Q: What does mBJ give for Mg$_{2}$LuBiO$_{6}$ (space group R3, rhombohedral) (remark: doubtful)?
A: The directionally averaged hole effective mass (harmonic mean) is 3.715 m₀.

Q: What does mTASK give for MnNiS2O8 (space group P-3m1) (remark: doubtful)?
A: The electron effective mass is 6.40 m₀.

Task: estimate the DFT-PBEsol result for LaAu$_{2}$Zn$_{2}$ (space group I4/mmm, tetragonal).
Answer: density of states within about 0.2 eV of the Fermi energy 0.564 states/eV per atom

Task: estimate the v2-sregTM result for Hf$_{3}$B$_{4}$ (space group Immm, orthorhombic) (remark: doubtful: the average over energy may be far from the value at the Fermi level itself, and can even change the other way).
Answer: density of states within about 0.2 eV of the Fermi energy 0.344 states/eV per atom

Task: estimate the DFT-r2SCAN result for Cu$_{2}$ZnZrSe$_{4}$ (space group Aem2, orthorhombic).
Answer: volume per atom 23 Å3/atom

Q: What does PET-OMat-S (machine-learned potential) give for InAl$_{6}$BN$_{8}$ (space group P3m1, trigonal)?
A: The volume per atom is 11 Å3/atom.

Task: estimate the DFT (LDA) result for UPt$_{2}$P$_{2}$ (space group P4/nmm, tetragonal).
Answer: ΔH$_{f}$ -0.6 eV per atom

Q: What does PET-OMAD-S (machine-learned potential) give for Hg$_{4}$ZnSeTe$_{4}$ (space group I$\bar{4}$m2, tetragonal) (biaxially strained by +1% in the (001) plane)?
A: The volume per atom is 32 Å3/atom.

Task: estimate the DFT-r2SCAN result for GaScAl$_{2}$N$_{4}$ (space group I$\bar{4}$m2, tetragonal).
Answer: volume per atom 9 Å3/atom

Q: What does DFT-PBEsol give for Y$_{6}$Cu$_{6}$InGe$_{2}$ (space group C2/m, monoclinic) (P = 15 GPa)?
A: The density of states within about 0.4 eV of the Fermi energy is 0.613 states/eV per atom.

Task: estimate the TM result for C$_{52}$H$_{46}$O$_{4}$ (space group P$\bar{1}$, triclinic).
Answer: directionally averaged hole effective mass (harmonic mean) 2.662 m₀

Q: What does DFT-HSE06 give for CoPdZrSi$_{2}$ (space group C2, monoclinic) (remark: doubtful: it includes the strain energy of another functional's geometry)?
A: The ΔH$_{f}$ is -0.7 eV per atom.